amorphous indium gallium oxide with an atomic In:Ga ratio of 1:1, O atom (bonded to 1 In and 2 Ga; 3.39 Å from the defect) at an O vacancy holding two H (charge +2; as one H on metal and a hydroxyl; the missing O was bonded to 1 In and 2 Ga; nearest metals Ga at 1.6 Å, In at 2.1 Å, Ga at 2.7 Å, Ga at 3.0 Å and In at 3.2 Å)
functional: HSE06 on r2SCAN geometries
remark: such values missed their lab check; a learned potential made the glass
¹⁷O quadrupolar coupling constant C_Q: 5.82 MHz

β-Si3N4 (P63/m), C on N's site, on the N site with 3 Si neighbours at a mean 1.74 Å, net spin 1 μB at charge 0 and 0 μB at charge -1, in a metastable form at charge 0
functional: DD-r2SCAN + one-dimensional multiphonon theory with HSE06 coupling
remark: from an extrapolated curve; other routes probably dominate; such values missed their lab check badly, and real capture can be far faster
hole capture cross-section σ$_{p}$ at 300 K via direct multiphonon emission, defect charge q = -1 before capture: 8e-19 cm²